Calculated properties

Compound, Symmetry, Case, Functional, Result
La2RhIrAl4, Amm2, 193Ir Mössbauer spectrum, r²SCAN, iridium isomer shift referenced to metallic iridium 1.19 mm/s
Sr₂Au₃, Immm, -, r²SCAN, atomic volume 26.1 A^3/atom
Y₂Pt₅Cu₅, Pmmm, -, r²SCAN, average Y Bader charge 1.87 e; average Pt Bader charge -0.83 e; average Cu Bader charge 0.08 e
Zr₂Ru₃In, P4/mmm, -, r²SCAN, reflectivity at 450 nm 51 %; reflectivity at 550 nm 50 %; reflectivity at 633 nm 48 %; reflectivity at 650 nm 48 %